DFT results

At the LAK level, a (001)-oriented surface of orthorhombic OsGa2 (Fddd, No. 70) (film 4.3 angstroms in thickness) (remark: doubtful) shows a work function φ of 4.53 eV. At the PBEsol level, antimony substituting for magnesium in tetragonal MgZn2WN4 (I-42m, No. 121) (1 in every 5 substituted) shows a total spin magnetic moment of the cell of 1 μ_B and a largest on-site spin moment of 0.138 μ_B. According to r2SCAN, nickel substituting for copper in hexagonal MgCu2In (P63/mmc, No. 194) (1 in every 12 substituted) has a substitutional energy of -0.06 eV. According to PBEsol, a neutral Ni vacancy (next to 10 Ni and 2 Sn) in Ni5Sn (R32) (24-atom cell) has a density of states within about 0.4 eV of the Fermi energy of 1.507 states/eV per atom, a spin polarization ratio near the Fermi energy of -10.18 % and a largest on-site spin moment of 0.202 μ_B.